First-principles data

Crystal, Case, Method, Remark, Mean length of the stretching bonds [Å]
amorphous SiO2 with 4.1 OH per nm², "band of the Si-O stretch of OH bonded to Si (mixed with the motion of the slab's own bonds; the lower in wavenumber of 2 such; one mode per cell) at the reacting site before the step O-H* + O-HfI3* → (O)2HfI2* + HI (earlier: HfI4 binds at O-H and loses I as HI), 1.5 nm² cell", rev-vdW-DF2, "one small patch, and a learned potential made the glass", 1.629